Simulation summary

crystal & space group & system & theory & remark & result \\
\hline
tin diselenide & - & nanosheet, bilayer, parallel stacking, Se above subsurface Se & HSE06@PBE & - & theoretical direct gap E_g,dir 1.663 eV \\
SrCo2As2 & I4/mmm & - & TPSS & doubtful: it includes the strain energy of another functional's geometry & formation energy per atom -0.59 eV atom⁻¹ \\